* O interstitial in amorphous In-Zn-O (In:Zn = 1:3), at a site where it rests at charge 0 as a peroxide ion, with O bonded to Zn at 2.07 Å, In at 2.28 Å, In at 2.41 Å, and O bonded to Zn at 2.05 Å, Zn at 2.10 Å, In at 2.22 Å: HISS (remark: a learned potential made the glass; not checked against measurements, and a related check on crystals missed; a single hole may be bound too weakly; one site in one model; includes a lasting rearrangement of the glass) effective two-electron correlation energy (U_eff) -0.02 eV
* tungsten monocarbide (No. 187), H interstitial (H_i), H2 partial pressure of 1 bar, provided no compound precipitates: RPBE on rescaled r2SCAN geometries (remark: not checked against measurements) common logarithm of the equilibrium H-to-host atom ratio in solid solution at 100 °C -16.1, common logarithm of the equilibrium H-to-host atom ratio in solid solution at 400 °C -10.6, common logarithm of the equilibrium H-to-host atom ratio in solid solution at 800 °C -8.1
* Si nitride Si-N bond cleavage by H2F3⁻ (Si(OH)3-N(SiH3)2 cluster, aqueous phase), extra explicit waters: 3, etchant: 1 M, mechanism: associative: r2SCAN-D4/SMD//B3LYP-D4 (remark: this method missed its lab check) relative Gibbs energy of the post-reaction complex (25 °C, separated reactants as zero) -34.9 kJ/mol
* In-Ga-Zn oxide (amorphous, 1:1:2 metal atomic ratio), O atom (bonded to 2 In, 1 Ga and 1 Zn; 3.39 Å from the defect) at an O vacancy holding one H (charge -1; as H on metal; the missing O was bonded to 2 In and 2 Zn; nearest metals Zn at 1.6 Å, In at 1.9 Å, Zn at 2.3 Å, In at 2.8 Å and Zn at 3.5 Å): LAK on r2SCAN geometries (remark: such values missed their lab check; a learned potential made the glass; metals trap two of the electrons, and in HSE06 such forms are almost never as stable as charge +1) NQCC C_Q for ¹⁷O 4.29 MHz
* TiN(100) (clean surface), reaction HfCl4 → HfCl3* + Cl*, 1.16 nm² supercell, gas pressure 10 Pa: transition-state theory on rev-vdW-DF2//r2SCAN+rVV10 (remark: this method missed its lab check on sticking probabilities) E_a(from adsorbed state, 250 °C) in the Arrhenius rate law 1.53 eV, log k (base 10, k in s⁻¹) for the surface reaction from the adsorbed state at 250 °C -1.2, log10 of the reverse rate constant in s⁻¹ at 250 °C 11.2, base-10 logarithm of the per-site forward rate in s⁻¹ at 250 °C, assuming no reverse reaction -1.2
* In-Ga-Zn oxide (amorphous, 1:3:2 metal atomic ratio), In atom (bonded to 5 O at 2.05 to 2.28 Å), defect-free quenched configuration #1: LAK on r2SCAN geometries (remark: such values missed their lab check, which had only other elements; a learned potential made the glass) quadrupole coupling constant C_Q of ¹¹⁵In -167 MHz
* hydroxylated α-Al2O3(0001) surface with 15.3 bridging OH groups per nm², band of the umbrella of CH3 bonded to N (2 modes per cell) at the reacting site after the step O-H* + SiMe2(NMe2)2 → O-SiMe2(NMe2)* + HNMe2, computational cell 1.4 nm² in area: PBEsol (remark: not checked against measurements; the product may have lower forms) integrated IR absorption intensity per cell, polarised along the surface normal 0.3 km/mol
* In-Ga-Zn oxide (amorphous, 2:1:1 metal atomic ratio), O atom (bonded to 1 In, 1 Ga and 1 Zn at 1.82 to 2.18 Å), defect-free quenched configuration #3: HSE06 on r2SCAN geometries (remark: such values missed their lab check; a learned potential made the glass; the sign means little, as η is near 1) NQCC C_Q for ¹⁷O -3.78 MHz
* beta-Ga2O3 (C2/m), Ti on Ga's site, octahedral Ga site, charge +1, no free-carrier scattering, 1e20 defects/cm³: r2SCAN + T-matrix and Boltzmann transport (remark: this method missed its lab check on dopants that give free carriers; the defect's scattering is probably a little low; the change in the bonds probably reaches beyond the atoms calculated) defect contribution to the mean phonon scattering rate at 1.5 THz 0.32 ns⁻¹, defect contribution to the mean phonon scattering rate at 2 THz 1.3 ns⁻¹, defect contribution to the mean phonon scattering rate at 3 THz 6.5 ns⁻¹, defect contribution to the mean phonon scattering rate at 4 THz 28 ns⁻¹, defect contribution to the mean phonon scattering rate at 6 THz 28 ns⁻¹
* amorphous InGaZnO4 cooled from the melt at 270 K/ps, O atom (bonded to 1 In, 1 Ga and 2 Zn; 2.62 Å from the defect) at interstitial H (charge -1; as H on metal; nearest metals Zn at 1.7 Å, Zn at 1.7 Å, Zn at 2.4 Å, Zn at 2.5 Å and Zn at 3.0 Å): r2SCAN (remark: such values missed their lab check; a learned potential made the glass; usually not the lowest form at this charge) NQCC C_Q for ¹⁷O 3.70 MHz, EFG tensor asymmetry 0.35
* gas-phase reaction MoI → Mo + I: ωB97M-V//PBE0-D3(BJ) bond dissociation energy at 298 K (as an enthalpy) 246.9 kJ/mol, reaction Gibbs energy, Δ_rG, at T = 298 K and p = 1 bar 222 kJ/mol, reaction Gibbs energy, Δ_rG, at T = 500 K and p = 1 bar 204 kJ/mol, reaction Gibbs energy, Δ_rG, at T = 700 K and p = 1 bar 187 kJ/mol
* 4H-carborundum, Pt interstitial (Pt_i), overall spin moment 0 μB when the defect charge is +2, 1 μB when it is +1: DD-r2SCAN (remark: such values missed their lab check) classical (Franck-Condon) emission energy for radiative electron capture at charge +2 2.28 eV, vertical photoionization energy for electron emission from charge state +1 3.43 eV, photon energy of vertical emission on hole capture at charge +1, if radiative 0.08 eV, vertical optical ionization energy, hole to the valence band, initial charge state +2 1.22 eV